Simulation summary

Q: What does RPBE-D3//r2SCAN+rVV10 give for HfCp(NMe2)3 adsorbed on amorphous SiO2 with 4.1 Si-CH3 per nm² (coverage 0.69 per nm², intact) (remark: not checked against measurements; one small patch, and a learned potential made the glass)?
A: The adsorption energy E_ads (negative = exothermic) is -0.83 eV.

Task: estimate the r2SCAN+rVV10 result for adsorbed H₂S on Si(111):OH with every surface Si site bearing one OH (coverage 0.87 per nm², intact) (remark: not checked against measurements; an idealized termination).
Answer: adsorption energy E_ads (negative = exothermic) -0.44 eV

Q: What does RPA@PBEsol//r2SCAN+rVV10 give for amorphous HfO₂ with 6.7 F per nm², with adsorbed HF (coverage 0.84 per nm², intact) (remark: not checked against measurements; one small patch, and a learned potential made the glass; the surface is metastable, as it has a lower form; at best metastable, as a reacted form is lower in r2SCAN+rVV10; a bond of the surface opens)?
A: The adsorption energy E_ads (negative = exothermic) is -0.95 eV.

Q: What does HSE06-D3//r2SCAN+rVV10 give for Cr(CO)₆/hydroxylated α-Al₂O₃(0001), bridging OH density 15.3 nm⁻² (coverage 0.73 per nm², intact) (remark: not checked against measurements)?
A: The adsorption energy E_ads (negative = exothermic) is -0.54 eV.